Simulation summary

r2SCAN gives Fe₃CrTa₄ [No. 123] an electronic density of states N(EF) with SO coupling of 0.61 per eV per atom and a cohesive energy with SOC of 5.95 eV atom⁻¹.
r2SCAN predicts that AgIrBa₆ [No. 163] has an electronic density of states N(EF) with SO coupling of 0.74 per eV per atom.
r2SCAN gives Zn₄AuAg [No. 12] an electronic density of states N(EF) with SO coupling of 0.21 per eV per atom.
r2SCAN gives NpCuCeS₄ [No. 11] an electronic density of states N(EF) with SO coupling of 0.17 per eV per atom.
r2SCAN gives AgPt₂Ni [No. 123] an electronic density of states N(EF) with SO coupling of 0.67 per eV per atom.
r2SCAN gives HfZrO [P3m1] an electronic density of states N(EF) with SO coupling of 0.24 per eV per atom and a cohesive energy with SOC of 6.70 eV atom⁻¹.
r2SCAN predicts that Zn₃Pt₂ [No. 43] has an electronic density of states N(EF) with SO coupling of 0.28 per eV per atom and a cohesive energy with SOC of 3.41 eV atom⁻¹.
r2SCAN gives Al₃Pt₂NiZr₂Hf [No. 38] an electronic density of states N(EF) with SO coupling of 0.23 per eV per atom and a cohesive energy with SOC of 5.74 eV atom⁻¹.
r2SCAN predicts that FeTa₃ [No. 223] has an electronic density of states N(EF) with SO coupling of 0.68 per eV per atom and a cohesive energy with SOC of 6.77 eV atom⁻¹.
r2SCAN gives IrCaTl₂O₆ [No. 14] an electronic density of states N(EF) with SO coupling of 0.20 per eV per atom.
r2SCAN predicts that IrCo₃ [No. 62] has an electronic density of states N(EF) with SO coupling of 0.75 per eV per atom and a cohesive energy with SOC of 5.06 eV atom⁻¹.
r2SCAN gives MnBi₃Na₄S₈ [No. 166] an electronic density of states N(EF) with SO coupling of 0.24 per eV per atom.
r2SCAN+rVV10 gives rock-salt holmium bismuthide an electronic density of states N(EF) with SO coupling of 0.15 per eV per atom.
r2SCAN gives Rh13Pt3 [Amm2] an electronic density of states N(EF) with SO coupling of 1.32 per eV per atom and a cohesive energy with SOC of 5.25 eV atom⁻¹.
r2SCAN predicts that Zn₂Au₄Mg₂Ba₃ [No. 164] has an electronic density of states N(EF) with SO coupling of 0.54 per eV per atom.
r2SCAN predicts that Pd₃MgCa₂Sb₄ [No. 115] has an electronic density of states N(EF) with SO coupling of 0.39 per eV per atom.
r2SCAN+rVV10 gives Ga₂Y₅Sb₂ [No. 64] an electronic density of states N(EF) with SO coupling of 0.35 per eV per atom.
r2SCAN predicts that Sn₄PtRh₂ [No. 166] has an electronic density of states N(EF) with SO coupling of 0.36 per eV per atom.
r2SCAN gives Cu₄Pt₃ [No. 146] an electronic density of states N(EF) with SO coupling of 0.56 per eV per atom and a cohesive energy with SOC of 4.54 eV atom⁻¹.
r2SCAN predicts that Al₁₆Ir₇Zr₆ [No. 225] has an electronic density of states N(EF) with SO coupling of 0.35 per eV per atom and a cohesive energy with SOC of 5.62 eV atom⁻¹.
r2SCAN gives Pd₃NiSb₂ [No. 36] an electronic density of states N(EF) with SO coupling of 0.26 per eV per atom.
r2SCAN+rVV10 predicts that CsCl-type yttrium antimonide [No. 221] has an electronic density of states N(EF) with SO coupling of 0.47 per eV per atom.
r2SCAN gives In₅Pt₃Sr₂ [No. 36] an electronic density of states N(EF) with SO coupling of 0.49 per eV per atom.
r2SCAN+U gives FeK₃Te₂O₉ [No. 164] an electronic density of states N(EF) with SO coupling of 0.03 per eV per atom.
r2SCAN predicts that RhAu2Zn8 [C2/m] has an electronic density of states N(EF) with SO coupling of 0.30 per eV per atom.
r2SCAN predicts that PtU₂Si₃ [No. 25] has an electronic density of states N(EF) with SO coupling of 0.79 per eV per atom.
r2SCAN predicts that PtIrRhTi [No. 47] has an electronic density of states N(EF) with SO coupling of 0.42 per eV per atom and a cohesive energy with SOC of 6.18 eV atom⁻¹.
r2SCAN gives W₅VNb₄ [No. 123] an electronic density of states N(EF) with SO coupling of 0.66 per eV per atom and a cohesive energy with SOC of 6.81 eV atom⁻¹.
r2SCAN gives ZnAuBa₂Ge₂ [No. 187] an electronic density of states N(EF) with SO coupling of 0.54 per eV per atom.
r2SCAN predicts that Cu2TaGe [P4/mmm] has an electronic density of states N(EF) with SO coupling of 0.33 per eV per atom.
r2SCAN predicts that InPt₂Sc [No. 194] has an electronic density of states N(EF) with SO coupling of 0.49 per eV per atom.
r2SCAN+U+rVV10 predicts that K2TlMnI6 [P1] has an electronic density of states N(EF) with SO coupling of 0.21 per eV per atom.